Computed values

Mg2Ge [P31m], Pb substituting for Mg (4-fold site), 1 in 18 by HSE06 → substitution energy 1.64 eV
ScSbO₄ [I4₁md], germanium-for-antimony substitution (Ge_Sb), 1 in 4 by PBEsol → substitution energy 1.29 eV
Cs₃CdBr₅ [I4/mcm], gallium-for-cadmium substitution (Ga_Cd), 1 in 4 by MACE-MPA-0 (machine-learned potential) → substitution energy 0.96 eV
HgZn2S3 [R3], Te substituting for S (site 2 of 4), 1 in 24 by HSE06 → substitution energy 0.66 eV
Y₂Ir₃Ga [P6₃/mmc], zinc-for-gallium substitution (Zn_Ga), 1 in 6 by r²SCAN → substitution energy 0.76 eV
Rb₃NaW₂O₈ [P3̄m1], phosphorus-for-oxygen substitution (P_O) (2-fold site), 1 in 16 by r2SCAN+D3(BJ)-ATM (remark: doubtful: it includes the strain energy of another functional's geometry) → substitution energy 5.38 eV
mullite-type Bi₂Al₄O₉, zirconium-for-bismuth substitution (Zr_Bi), 1 in 4 by SOGGA (remark: doubtful: it includes the strain energy of another functional's geometry) → substitution energy -2.83 eV
LiNbO3-type ZnSnO₃, nickel-for-tin substitution (Ni_Sn), 1 in 8 by r²SCAN → substitution energy 4.07 eV
Al₈PAs₅Sb₂ [Cm], magnesium-for-aluminum substitution (Mg_Al) (site 3 of 8), 1 in 24 by MACE-MPA-0 (machine-learned potential) → substitution energy 0.46 eV
Rh₄CuZnGa₂ [P4/mmm], silver-for-copper substitution (Ag_Cu), 1 in 4 by HSE06 → substitution energy 1.07 eV
GeSi₄C₄Sn [Cm], aluminum-for-germanium substitution (Al_Ge), 1 in 5 by LDA (remark: doubtful: it includes the strain energy of another functional's geometry) → substitution energy 0.16 eV
Ba₂Ga₃Si [P6̄m2], copper-for-silicon substitution (Cu_Si), 1 in 4 by r2SCAN+SOC (remark: doubtful: it includes the strain energy of another functional's geometry) → substitution energy 0.73 eV